DFT results

MS2 predicts that triclinic Cu2CdSiS2TeSe (No. 1) (remark: doubtful: it includes the strain energy of another functional's geometry) has an energy of mixing from Cu2CdSiS2Se2 and Cu2CdSiS2Te2 in the C2 structure of 5.629 meV/atom.